{"formula": "(010)-oriented sodium selenate surface", "sg": "Fddd, no. 70", "case": "10.4 Å thick layer", "xc": "vdW-DF-cx", "electron affinity [eV]": 3.61}
{"formula": "AgSe", "sg": "F-43m, no. 216", "xc": "CHGNet 0.3.0 (machine-learned potential)", "volume [Å³/atom]": 27.2}